| Compound | Symmetry | Case | Method | Remark | Result |
|---|---|---|---|---|---|
| α-O | C2/m | at 3 GPa | HISS | - | largest spin moment on one atom 0.660 μB |
| MnO4Rb3 | I-42m | lattice parameters set to K3MnO4 values | HSE | - | largest spin moment on one atom 1.763 μB |
| HfS8VZr2 | C222 | - | HSEsol | - | largest spin moment on one atom 1.278 μB |
| ClCoHO | P6_3mc | all spins aligned parallel | PBEsol+SOC | - | largest spin moment on one atom 2.554 μB; largest orbital moment on one atom, in size 0.150 μB |
| CoCuF6Rh | P312 | 120° spin-spiral state | LDA+U | - | largest spin moment on one atom 2.600 μB; energy relative to the parallel start -0.699 meV per Co atom |
| Sc5MnPd4 | P4/mmm | spins alternating (110) planes | MS0 | doubtful | largest spin moment on one atom 1.684 μB |
| CrCsO6S | P312 | 120° spin-spiral state | PBEsol+U | - | largest spin moment on one atom 1.133 μB; energy relative to the parallel start -4.004 meV per Cr atom |
| MnF6 | R-3 | - | HSE12 | - | largest spin moment on one atom 1.280 μB |
| Mn3STe2 | P3m1 | - | HSE | - | largest spin moment on one atom 4.558 μB |
| SrRuFeO6 | P-31c | -1.5% biaxial strain in the (0001) plane | r²SCAN | - | largest spin moment on one atom 2.469 μB; mean in-plane stress, positive in tension -3.869 GPa |
| Mg4MnSe4Te | I-4 | - | TM | - | largest spin moment on one atom 4.346 μB |
| F3H6O3V | R3m | at a pressure of 6 GPa | HSE | - | largest spin moment on one atom 1.524 μB |
| UCo2Ni2Pb | Imm2 | - | BEEF-vdW | - | largest spin moment on one atom 0.000 μB |
| B2CrGaO6 | R-3 | ↑↑↓ spin order | DSH | - | largest spin moment on one atom 2.951 μB |
| Sr2LuFeO6 | Fm-3m | +2% biaxial strain in the (001) plane | r²SCAN | not the ground state | largest spin moment on one atom 2.591 μB; energy relative to the unstrained cell 9.710 meV/atom; mean in-plane stress, positive in tension 6.233 GPa |
| Ca2O6RuSc | C2/m | - | MGGAC | - | largest spin moment on one atom 2.195 μB |
| V2CrGaO6 | R3 | - | PBEsol+SOC | - | largest spin moment on one atom 2.353 μB; largest orbital moment on one atom, in size 0.044 μB |
| Cl6CrMn2 | C2/m | - | rev-vdW-DF2 | - | largest spin moment on one atom 4.431 μB |
| C8H28F10N4O2Ti2 | P2_1/c | at a pressure of 2.5 GPa | HSE | not the ground state | largest spin moment on one atom 0.877 μB |
| Cl4MoOTl | C2 | +1% [001] uniaxial strain | TASK | - | largest spin moment on one atom 0.954 μB |
| CoF6Ga | R-3 | -1.5% [0001] uniaxial strain | r²SCAN+SOC | - | largest spin moment on one atom 3.246 μB; largest orbital moment on one atom, in size 0.196 μB |
| C16H28CuN2O2 | C2/c | biaxially strained by -0.75% in the (100) plane | rVV10 | - | largest spin moment on one atom 0.539 μB; energy relative to the unstrained cell -0.105 meV/atom; mean in-plane stress, positive in tension -0.115 GPa |
| Cs3FeS4 | I4/mmm | - | r²SCAN | not the ground state; doubtful: two programs disagree under PBEsol | largest spin moment on one atom 3.137 μB |
| Cu5O12V4 | C2/c | - | r²SCAN | - | largest spin moment on one atom 0.914 μB |